Compound & Space group & Theory & Formation energy [eV/atom] \\
\hline
BaCa2(AsO4)2 & R-3 & HSE06 & -2.3 \\